Simulation summary

| crystal | space group | case | method | remark | result |
|---|---|---|---|---|---|
| amorphous InGaO_x (In/Ga = 3/1) | - | In atom (bonded to 5 O; 3.45 Å from the defect) (the higher in coupling of 2 such) at an O vacancy holding one H (charge -1; as H on metal; the missing O was bonded to 2 In and 1 Ga; nearest metals In at 2.0 Å, In at 2.0 Å, In at 3.4 Å, In at 3.4 Å and In at 3.5 Å) | HSE06 on r²SCAN geometries | such values missed their lab check, which had only other elements; a learned potential made the glass; metals trap two of the electrons, and in HSE06 such forms are almost never as stable as charge +1 | C_Q(¹¹⁵In) 292 MHz |
| amorphous InZnO_x (In/Zn = 2/1) | - | O atom (bonded to 3 In and 1 Zn; 3.24 Å from the defect) at an O vacancy holding one H (charge +1; as H on metal; the missing O was bonded to 3 In and 1 Zn; nearest metals Zn at 1.8 Å, In at 2.1 Å, In at 2.3 Å, In at 2.6 Å and In at 3.4 Å) | r2SCAN | not checked against measurements; a learned potential made the glass; without the cell's charged background, about 0.2 eV higher per unit of positive charge; with the core hole its sign may differ | O 1s BE shift (initial state only) vs. mean O BE of the defect-free film 0.14 eV; initial-state O 1s core-level shift (CLS) from the same atom's binding energy in the pristine structure 0.14 eV |
| bare W(110) surface | - | bis(cyclopentadienyl)dimethylhafnium adsorbed on a full inhibitor layer of ethanol (bound by EtOH → C2H5O* + ½ H2; 6.7 per nm²), 1.48 nm² cell | r²SCAN+rVV10 | not checked against measurements | adsorption energy for molecular (undissociated) adsorption, negative if favorable -0.61 eV |
| pristine (100) surface of TiN | - | reaction [C4H7O]* + Ru(PhEt)(Et-chd) → [C4H7O]Ru(PhEt)* + Et-chd (Ru(PhEt)(Et-chd) = (1-ethyl-1,4-cyclohexadiene)(ethylbenzene)ruthenium) at a full inhibitor layer of butanal (bound by butanal → C4H7O* + ½ H2; 5.6 per nm²), less one molecule per cell,, 1.78 nm² cell | optB88-vdW//r²SCAN+rVV10 | not checked against measurements; the separated products may be too high | overall energy change of reaction from isolated reactants to isolated products 1.81 eV |
| gaseous Ti(NH2)2 | - | name: diamidotitanium | binary-encounter-Bethe (BEB) theory on Hartree-Fock orbitals with an ωB97M-V threshold | not checked against measurements; Hartree-Fock's electronic state may differ from DFT's | maximum total ionisation cross section by electron impact 9.46 Å²; electron energy E_max at peak ionization cross section 74 eV |
| isolated neutral Sc–Lu diatomic system | - | lowest electronic state found | scalar-relativistic r²SCAN | - | energy of the HOMO with the atoms 0.7 Å apart -4.77 eV; energy of the HOMO with the atoms 0.8 Å apart -4.46 eV; energy of the HOMO with the atoms 0.9 Å apart -4.39 eV; energy of the HOMO with the atoms 1 Å apart -3.82 eV; energy of the HOMO with the atoms 1.1 Å apart -3.82 eV; energy of the HOMO with the atoms 1.2 Å apart -3.62 eV |
| isolated neutral Zr–Sn diatomic system | - | lowest electronic state found, relative to the separate atoms | scalar-relativistic MP2 | not checked against measurements; less sure, as one determinant describes the pair poorly | interatomic potential energy U(r) at r = 0.45 Å 3925.8 eV; interatomic potential energy U(r) at r = 1.8 Å 8.409 eV |
| monoclinic HfO2 | P21/c | interstitial Co, charge +3, spin 1, about Ci symmetry, nucleus: O with 3 Hf at 2.07 to 2.08 Å, 3.64 Å from the atom with the most spin, mean of 2 alike | r²SCAN on HSE06 geometries | in a test radical the isotropic part was over 25% off the all-electron value | isotropic ¹⁷O HFCC -1.03 MHz; anisotropic ¹⁷O hyperfine coupling constant b (A∥ = a + 2b) -0.96 MHz |
| amorphous indium gallium zinc oxide with an atomic ratio of In:Ga:Zn = 1:3:6 | - | Ga atom (bonded to 5 O at 1.82 to 2.09 Å), defect-free, quenched sample 2 | HSE06 on r²SCAN geometries | such values missed their lab check; a learned potential made the glass | C_Q(⁷¹Ga) -23.5 MHz |
| Co(0001) surface at 1/4 monolayer carbon coverage | - | - | RPBE | the added element's arrangement is assumed | work function φ 5.33 eV |
| hydrogen incorporated interstitially at the coincidence phase boundary between Si-terminated, (111)-oriented CoSi2 and (0001)-oriented titanium | - | one solute atom per 0.86 nm², matched at 7:12 surface cells, rotated by 10.9°, Ti strained by -2.2% and -2.2% | RPBE | the same calculation in r2SCAN missed its lab check; an idealized interface, with no sites tried inside the Ti; the partner has distorted; the fracture surfaces are metastable; the interface was relaxed in a higher electronic state; the conductor would break within itself first | solute-induced change in the work of separation per solute atom in the Rice-Wang model, solute on the CoSi2 side after fracture (negative = embrittling) 0.32 eV |
| a free-standing (01-12) film of 4 cation layers cut from α (corundum, R-3c) Ga2O3 | - | indexed on a 5.0 × 5.0 × 13.4 Å cell, bare | r²SCAN on r²SCAN+rVV10 geometries | not checked against measurements | surface energy γ (mean of both faces) 1.50 J/m2; energy relative to the bulk β (C2/m) phase 651.1 meV per cation; energy of the crystal that it was cut from relative to the bulk β (C2/m) phase 28.6 meV per cation; absolute value of the vacuum-level discontinuity across the film 0.00 eV |
| hydroxylated monoclinic ZrO2(-111) with 4.5 bridging OH nm⁻² | - | tetrakis(dimethylamido)hafnium adsorbed on a full inhibitor layer of bis(dimethylamino)dimethylsilane (bound by SiMe2(NMe2)2 + H* → SiC4H12N* + C2H7N; 2.3 per nm²), less one molecule per cell,, 1.33 nm² cell | transition-state theory on rev-vdW-DF2//r²SCAN+rVV10 | not checked against measurements; with estimated vibrations | Arrhenius activation energy of molecular desorption at 250 °C 1.37 eV; log10 of the rate constant for non-dissociative desorption in s⁻¹ at 150 °C 8.8; log10 of the rate constant for non-dissociative desorption in s⁻¹ at 250 °C 11.9 |
| bare CoSi2(111), ending in a Si-Co-Si trilayer | - | surface Si atom (bonded to 3 Co and 3 Si, and to F of the adsorbate; 0.1 Å below the adsorbate-free surface's top heavy atom; one of 2 alike) beside reacted NF3 (split into N (on Co and Si) and 3 × F (on Si)), coverage 0.91 per nm² | r²SCAN+rVV10 | other products may be lower | minimum bond distance r_min(Si–Co) 2.25 Å; max. Si-Co bond distance 2.45 Å; minimum Si–Si bond length 2.54 Å; longest Si–Si bond length 2.55 Å; length of the Si-F bond to the adsorbed species 1.60 Å |
| germanium (Ge) | Fd-3m | shear displacement of 1/2[1-10] across the (111) slip plane, in the glide set | r2SCAN | - | magnitude of the slip vector 4.014 Å |
| 3C-carborundum | - | gallium on the silicon site, charge -1, no free-carrier scattering, 1e20 defects/cm³ | r²SCAN + T-matrix and Boltzmann transport | this method missed its lab check on dopants that give free carriers; the defect's scattering is probably a little low; may not be converged in the phonon mesh | phonon thermal conductivity at 200 K 381 W m⁻¹ K⁻¹; phonon thermal conductivity at 400 K 196 W m⁻¹ K⁻¹; phonon thermal conductivity at 600 K 136 W m⁻¹ K⁻¹ |
| OH-terminated amorphous SiO2 (4.1 OH nm⁻²) | - | reaction O-H* + APTES → O-Si(OEt)2(C3H8N)* + EtOH (APTES = (3-aminopropyl)triethoxysilane), 1.45 nm² cell | rev-vdW-DF2//r²SCAN+rVV10 | not checked against measurements; one patch of a glass that a learned potential made; the slab has a lower form | reaction energy to the adsorbed products, relative to the separated reactants -1.16 eV; overall energy change of reaction from isolated reactants to isolated products -0.89 eV; reaction energy between isolated reactants and isolated products, surface annealed -1.05 eV; reaction energy for desorption of the gaseous product 0.27 eV |
| reconstructed hydroxylated (0001) surface of hexagonal La2O3 with 0.8 of its OH groups per nm² replaced by chlorine | - | reaction OH(surface) + HCl(g) → Cl(surface) + H2O(g), 1.20 nm² cell | r²SCAN+rVV10 | not checked against measurements | mean reaction energy between zero coverage and this coverage -1.46 eV |
| NiAl (CsCl prototype), Σ5 (310)[001] symmetric tilt GB, Mo on Al site | - | one solute atom per 0.78 nm² | r2SCAN | not checked against measurements | energy change on moving the solute from a substitutional site in bulk NiAl to the most stable segregation site -0.45 eV |
| amorphous Si3N4 with 4.3 NH2 and 4.3 NH per nm² | - | reaction [C4H6O2]H* + RuO4 → [C4H6O2]ORuO2(OH)* at a full inhibitor layer of butanoic acid (bound by nPrCOOH + NH2* → C4H7O2* + NH3; 4.3 per nm²), 1.16 nm² cell | rev-vdW-DF2//r²SCAN+rVV10 | not checked against measurements; its edge-sharing tetrahedra may be unusually reactive; one patch of a glass that a learned potential made; the slab has a lower form | transition-state energy relative to the separated reactants 0.70 eV; activation barrier relative to the adsorbed state 1.15 eV; reaction energy to the adsorbed products, relative to the separated reactants -0.98 eV |
| gaseous BCl2(NEtMe) | - | name: dichloro(ethylmethylamino)borane | PBE0-D3(BJ)//ωB97X-D3(BJ) | not checked against measurements; the ion is at best metastable | vertical photodetachment energy of the anion 0.73 eV |
| interstitial O2 molecule in 1:1:4 amorphous In-Ga-Zn oxide (ratio In:Ga:Zn) | - | at a site beside a void where it rests at charge 0 as a triplet O2 molecule, with O bonded to no metal, and O bonded to Zn at 2.38 Å | HSE06 (relaxed in HSE06) | a learned potential made the glass; not checked against measurements, and a related check on crystals missed; one site in one model | effective correlation energy U_eff 0.32 eV |
| aluminum monophosphide (AlP) | F-43m | perfect dislocation of pure screw character, Burgers vector 1/2⟨110⟩, line along ⟨110⟩, core structure: shuffle set, in the middle of a six-membered ring, dipole array with cores 19 Å apart | dielectric-dependent r²SCAN hybrid on r²SCAN geometries | not checked against measurements | line energy of the dislocation, sum of core energy and elastic strain energy 0.904 eV/Å |
| OH adsorbed on Mo(110) already carrying 8.0 O adatoms per square nanometre | - | 1.12 nm² cell | rev-vdW-DF2 | - | q_Bader(ads) -0.58 e; ΔWF on adsorption -0.33 eV; highest harmonic wavenumber of the adsorbate 3608 cm-1 |
| monoclinic (P21/c) ZrO2 with Nb on 6.25% of cation sites and N on 3.12% of anion sites | - | stress-free, one quasi-random Zr30Nb2O62N2 cell | r²SCAN+rVV10 | - | average Bader charge per Nb atom 2.77 e; average Bader charge per Zr atom 2.68 e; average Bader charge per O atom -1.33 e; average Bader charge per N atom -1.59 e |
| HfN | Fm-3m | Si migration by the vacancy mechanism, on N's site, paired with a vacancy of N | PBEsol on r²SCAN geometries | not checked against measurements; activation energies built on it missed their lab check | barrier to long-range 3D migration 3.62 eV; maximum saddle-point energy of the dopant-moving jumps, with the lowest dopant–vacancy pair as zero 3.61 eV |
| the reaction 2 TiSi(s) + SiH2I2(g) → 3/2 TiSi2(s) + 1/2 TiI4(g) + H2(g) | - | - | optB88-vdW//rev-vdW-DF2 | this method missed its lab check, putting depositions too far uphill | electronic energy change of the reaction, ΔE -0.37 eV; free energy of reaction, ΔG_r, at 200 °C and a partial pressure of 1 bar for each gas -0.61 eV; free energy of reaction, ΔG_r, at 300 °C and a partial pressure of 1 bar for each gas -0.66 eV; free energy of reaction, ΔG_r, at 400 °C and a partial pressure of 1 bar for each gas -0.70 eV |
| (2×2)-O_hcp/Ru(0001) at θ_O = 0.25 | - | C atom (bonded to H, 2 C and Ru, and to Ru of the surface) of intact adsorbed RuCp2, coverage 0.99 per nm² | PBEsol ΔSCF on r²SCAN+rVV10 geometries | not checked against measurements | binding-energy shift ΔE_B of the C 1s level from that of C bound to H, 2 C and Ru in gaseous Cp2Ru after addition of the adsorbate-free surface's work function φ -0.30 eV |
| gaseous P(CF3)⁻ | - | doublet, anion of: (trifluoromethyl)phosphorus | ωB97X-D3(BJ) | - | ZPE 0.349 eV; lowest harmonic wavenumber ν̃_min 132 cm-1; maximum harmonic wavenumber ν̃_max 1088 cm-1 |
| the gas-phase protolysis Al(CH3)3 + HCOOH → Al(HCOO)(CH3)2 + CH4 | - | - | ωB97X-D3(BJ) | - | molar reaction entropy Δ_rS at T = 298 K and p = 1 bar -45.5 J/(mol K); ΔZPE of reaction 2.8 kJ/mol |
| amorphous In-Ga-Zn oxide (In:Ga:Zn = 1:1:2) | - | Zn atom (bonded to 4 O; to 5 O without the defect; 2.41 Å from the defect) at an O vacancy holding two H (charge +2; as one H on metal and a hydroxyl; the missing O was bonded to 1 In and 3 Zn; nearest metals Zn at 2.0 Å, Zn at 2.0 Å, In at 2.1 Å, Zn at 2.4 Å and Zn at 3.6 Å) | HSE06 on r²SCAN geometries | such values missed their lab check; a learned potential made the glass | nuclear quadrupole coupling constant C_Q of ⁶⁷Zn 27.7 MHz |
| regular Si-Ge bond near the interface of SiO2 on Ge(001) | - | 0.2 Å into the amorphous SiO2 from interface 2, total charge 0, reaction: Si-Ge + H2 → Si-H + H-Ge | RPBE | one path at one site in one model; not checked against measurements | reverse barrier 1.05 eV |